Calculated properties

HSE06 on r2SCAN geometries gives an O atom (bonded to 1 In, 1 Ga and 1 Zn; 2.73 Å from the defect) at an O vacancy holding two H (charge +2; as one H on metal and a hydroxyl; the missing O was bonded to 3 In and 1 Zn; nearest metals In at 1.8 Å, Zn at 2.0 Å, In at 2.4 Å, In at 2.6 Å and Ga at 3.5 Å) in glassy InGaZnO4 (remark: such values missed their lab check; a learned potential made the glass; includes a lasting rearrangement of the glass) a C_Q (e²qQ/h) of ¹⁷O of 4.57 MHz.